Calculated properties

Calculations on the aqueous cleavage of the Ge-O bond of Ge(GeH3)3-OH (a cluster model of germanium) by F⁻ (3 additional explicit H₂O, etchant at 1 mol L⁻¹, associative reaction path) with ωB97M-V/SMD//B3LYP-D4 (remark: this method missed its lab check; no saddle was found, so a constrained structure stands in for it) yield a Gibbs energy of the first transition state relative to the separated reactants (Ge-F forms, 25 °C) of 62.6 kJ/mol.
With r2SCAN-D4/SMD//B3LYP-D4, we obtain for the aqueous cleavage of the Si-F bond of Si(SiH3)3-F (a cluster model of silicon after a halogen's etch) by OH⁻ (4 further explicit waters, etchant at 1 mol/L, associative path) (remark: this method missed its lab check; in ωB97M-V/SMD it lies below a neighboring minimum, so is no barrier from that side) a Gibbs energy of the first transition state relative to the separated reactants (Si-O forms and H transfer, 25 °C) of 15.0 kJ/mol.
With r2SCAN-D4/SMD//B3LYP-D4, we obtain for HF<sub>2</sub>⁻ attack on SiH(GeH<sub>3</sub>)F–H (molecular model of SiGe) in water with rupture of the Si–H bond (3 additional explicit H₂O, etchant at 1 mol L⁻¹, associative reaction path) (remark: this method missed its lab check; in ωB97M-V/SMD it lies below a neighboring minimum, so is no barrier from that side) a Gibbs energy of the first transition state relative to the separated reactants (Si-F forms and H transfer, 25 °C) of 21.9 kJ/mol.
With r2SCAN-D4/SMD//B3LYP-D4, we obtain for Si–H cleavage of SiF<sub>3</sub>-H by F⁻ (in water) (3 additional explicit H₂O, etchant at 1 mol L⁻¹, associative reaction path) (remark: this method missed its lab check; no saddle was found, so a constrained structure stands in for it) a Gibbs energy of the first transition state relative to the separated reactants (Si-F forms, 25 °C) of 28.2 kJ/mol.
With PBE0-D3(BJ)/SMD//B3LYP-D4, we obtain for the aqueous Si-Si bond oxidation reaction Si(SiH<sub>3</sub>)<sub>3</sub>-SiH<sub>3</sub> + H<sub>2</sub>O<sub>2</sub> (cluster model of silicon) (3 additional explicit water molecules, 1 M etchant, stepwise oxidation) (remark: this method missed its lab check; in ωB97M-V/SMD it lies below a neighboring minimum, so is no barrier from that side) a Gibbs energy of the first transition state relative to the separated reactants (Si-O forms and 2 H transfers, 25 °C) of 96.4 kJ/mol.
With PBE0-D3(BJ)/SMD//B3LYP-D4, we obtain for HF<sub>2</sub>⁻ attack on a GeCl<sub>3</sub>-OGeH<sub>3</sub> cluster representing GeO<sub>2</sub> with Ge–O bond rupture in aqueous medium (3 additional explicit H₂O, etchant at 1 mol L⁻¹, associative reaction path) (remark: this method missed its lab check; no saddle was found, so a constrained structure stands in for it) a Gibbs energy of the first transition state relative to the separated reactants (Ge-F forms, 25 °C) of 43.5 kJ/mol.
Calculations on the aqueous cleavage of the Si-Cl bond of Si(SiH3)3-Cl (a cluster model of silicon after a halogen's etch) by F⁻ (1 further explicit water, etchant at 1 mol/L, associative path) with LC-ωPBE-D3(BJ)/SMD//B3LYP-D4 (remark: this method missed its lab check; no saddle was found, so a constrained structure stands in for it; with so few waters the separated reactants lie too high, so the etchant seems too reactive) yield a Gibbs energy of the first transition state relative to the separated reactants (Si-F forms, 25 °C) of 30.2 kJ/mol and a Gibbs energy of the second transition state relative to the separated reactants (Si-Cl breaks, 25 °C) of -11.4 kJ/mol.
Calculations on the attack of aqueous HF<sub>2</sub>⁻ on the SiGe cluster model SiH<sub>2</sub>(OH)-Si(SiH<sub>3</sub>)<sub>2</sub>GeH<sub>3</sub> with cleavage of the Si–Si bond (3 additional explicit H₂O, etchant at 1 mol L⁻¹, associative reaction path) with LC-ωPBE-D3(BJ)/SMD//B3LYP-D4 (remark: this method missed its lab check; no saddle was found, so a constrained structure stands in for it) yield a Gibbs energy of the first transition state relative to the separated reactants (Si-O forms and 2 H transfers, 25 °C) of 77.8 kJ/mol.